We ran r2SCAN0 on monoclinic CaPb2SnTeS3 in No. 6 (remark: doubtful: it includes the strain energy of another functional's geometry) and found that its energy of mixing from CaPb2SnTe4 and CaPb2SnS4 in the P2/m structure is 12.80 meV/atom.